Computed values

monoclinic Na3Bi2SbS6 (C2/m, No. 12) by r²SCAN shifted to the HSE06 gap+SOC -> n(0) 3.05, high-frequency relative permittivity 9.27, refractive index at 589 nm 3.72, optical anisotropy Δn in the long-wavelength limit 0.302, optical birefringence at 589 nm 0.741, photon energy at which the direct absorption coefficient reaches 1 μm⁻¹ 1.68 eV